Computed values

[B3LYP-D4/C-PCM] second transition state in the aqueous cleavage of the Zn-O bond of Zn(OH)(H2O)2-OZn(OH)(H2O)2 (a cluster model of an oxide of In, Ga, Zn or Sn, such as IGZO or ITO) by NH2OH (by its O), 3 further explicit waters, etchant at 1 mol/L, a path on which the metal first binds the new group; at this point: Zn-O breaks: Zn-O distance (bond to the leaving group) = 2.589 Å, magnitude of the imaginary frequency = 109 cm-1
[RPBE//rev-vdW-DF2] decomposition of adsorbed CH₃C(C)CHC(C)CH₃ to adsorbed CH₃C(C)CH and adsorbed CH₃CC on Ru(0001) with 3.9 preadsorbed N atoms per nm², cell cross-section 1.02 nm^2 (remark: the layer rearranges into a higher form than its reference, and a lower one may exist; the search may have missed a lower arrangement of the layer): activation barrier from the adsorbed reactant = 1.47 eV, reverse activation barrier from the separately adsorbed products = 0.76 eV, energy of the transition state less that on the clean surface, both relative to the gas = 1.05 eV
[GGA-PBEsol] wurtzite-structure AlN with 33.3% of its cation sites occupied by Sc, (0001) film, εxx = εyy = +2%, single SQS cell (Al₃₂Sc₁₆N₄₈), lowest unconstrained switching pathway found, 48 f.u. switched (remark: not checked against measurements): switching barrier = 48.8 meV per formula unit
[r2SCAN+rVV10] clean Ir(111) surface, surface Ir atom (bonded to 9 Ir, and to Si of the adsorbate; 0.1 Å above the adsorbate-free surface's top heavy atom; one of 2 alike) beside reacted SiH2I2 (split into SiH (on Ir), H (on Ir) and 2 × I (on Ir)), coverage = 0.98/nm2 (remark: other products may be lower): shortest bond length Ir-Ir = 2.63 Å, longest bond length Ir-Ir = 2.82 Å, bond length Ir-Si (to the adsorbate) = 2.30 Å
[ωB97M-V//ωB97X-D3(BJ)] gaseous PtO(OH)2, name: dihydroxooxoplatinum: ground-state spin multiplicity = 1
[r2SCAN-D4/SMD//B3LYP-D4] aqueous cleavage of the Si-O bond of SiF3-OSO2OH (a cluster model of SiO2 in sulfuric acid) by H3PO4, 3 extra explicit H2O, [etchant] = 1 M, associative pathway (remark: this method missed its lab check; the change with temperature is unreliable): log10 of the Eyring rate per bond in s⁻¹ (80 °C, 1 mol/L of etchant) = 8.2, log10 of the Eyring rate per bond in s⁻¹ (160 °C, 1 mol/L of etchant) = 9.2
[HSE] hexagonal La₂O₃, Al(La) center, charge +1, spin 1/2, about Cs symmetry, nucleus: Al with 4 O at 1.80 to 1.81 Å, part of the defect, 3.39 Å from the atom with the most spin (remark: the isotropic part lacks core polarization): principal ²⁷Al hyperfine value (smallest in size) = -0.68 MHz, principal ²⁷Al hyperfine value (middle in size) = -2.05 MHz, principal ²⁷Al hyperfine value (largest in size) = -2.27 MHz
[scalar-relativistic Hartree-Fock] two-atom system of uncharged Be and Ni in free space, zero of energy at infinitely separated atoms, lowest electronic state obtained (remark: not checked against measurements): interaction energy (0.1 Å apart) = 8027.9 eV, interaction energy (0.125 Å apart) = 5606.2 eV, interaction energy (0.15 Å apart) = 4094.5 eV, interaction energy (0.2 Å apart) = 2351.2 eV, interaction energy (0.25 Å apart) = 1441.3 eV, interaction energy (0.3 Å apart) = 933.7 eV